First-principles data

According to BLYP, the (010) ordered Mg₀.₅Cd₀.₅Te surface (space group Cm) (4.6-Å-thick slab) has an IP of 5.28 eV.
According to HSEsol, Ta₃VPt₄ (space group Fmm2) has a theoretical bandgap energy of 0.00 eV.
At the r2SCAN+SOC level, BaAu₂Sn (space group R3̄m) shows a mean density of states in a window of roughly ±0.2 eV centred on EF of 0.408 states/eV per atom and a mean magnitude of the group velocity on the Fermi surface of 7.256 10⁵ m/s.
At the SevenNet-0 (machine-learned potential) level, CoPt₂Ni₃ (space group P3̄m1) (remark: without LO-TO splitting) shows a highest phonon wavenumber at q = 0 (without LO–TO splitting) of 306 1/cm.
According to N12, the (010) Zr₄Co surface (space group Ibam) (12.6-Å-thick slab) has a mean density of states in a window of roughly ±0.2 eV centred on EF of 1.322 states/eV per atom.
According to HSE06, a neutral Rb vacancy in RbLiCrO₄ (space group P31c) (supercell size: 42 atoms) has a theoretical largest energy gap near the Fermi level of 3.985 eV, a theoretical HOMO-LUMO energy gap ΔEHL of 0.000 eV, a total magnetization of the cell of 1 μ_B and a maximum spin magnetic moment on a single atom of 0.110 μ_B.
At the PBEsol level, the (010) TiSn₂ surface (space group Fddd) (4.8-Å-thick slab) shows a surface energy σ of 1.01 J m-2.
At the PBEsol level, SrAs2Se2S2 (space group P1) (remark: doubtful) shows a harmonic average of the effective mass of holes over crystal directions of 1.029 m_e.